Q: What does r²SCAN+rVV10 give for Sn₀.₃₇Ga₀.₃₅In₀.₂₈O₁.₆₉ glass (remark: a learned potential made the glass)?
A: The harmonic phonon specific heat at 100 K is 0.170 J/g·K, the harmonic phonon specific heat at 150 K is 0.252 J/g·K, the harmonic phonon specific heat at 200 K is 0.316 J/g·K, the harmonic phonon specific heat at 250 K is 0.364 J/g·K, the harmonic phonon specific heat at 300 K is 0.399 J/g·K and the harmonic phonon specific heat at 400 K is 0.444 J/g·K.

Q: What does r2SCAN meta-GGA give for amorphous Si67La33 oxide (remark: a learned potential made the glass)?
A: The static k value is 9.750.